Computed values

## Ca6 Mg1 O7 (space group R-3, No. 148)
HSE06 results
theoretical energy gap: 5.55 eV

## B6 N5 (space group P2_1/c, No. 14)
r2SCAN results
theoretical energy gap: 0.00 eV

## Al2 Mg1 Te4 (space group I-4, No. 82)
HSE06 results
theoretical energy gap: 2.93 eV

## Cs4 S4 Sn1 (space group P-43n, No. 218)
r2SCAN+rVV10 results
theoretical energy gap: 2.99 eV

## V5Ge3 (space group I4/mcm)
r2SCAN results
theoretical energy gap: 0.00 eV
experiment: band gap 0 eV (metallic, no gap)

## Zn11 Zr1 (space group I4_1/amd, No. 141)
r2SCAN results
theoretical energy gap: 0.00 eV

## Be2 N2 Zn1 (space group R-3m, No. 166)
r2SCAN results
theoretical energy gap: 1.03 eV

## Cl1 O3 Sm1 Sn2 (space group P4/nmm, No. 129)
HSE06 results
remark: 4f levels left out
theoretical energy gap: 1.59 eV

## Ce6 In1 O12 (space group P-3m1, No. 164)
r2SCAN results
theoretical energy gap: 0.00 eV

## MgBe3TeSe3 (space group Pmn21)
HSE06 results
theoretical energy gap: 3.63 eV

## HP-Bi2O3 (space group P31c, No. 159)
HSE06 results
theoretical energy gap: 2.63 eV
experiment: Bi2O3 (P21/c): band gap 2.8 eV (approximate)

## Ag4 N2 O2 S1 (space group Pc, No. 7), spin-restricted
r2SCANh results
theoretical energy gap: 1.68 eV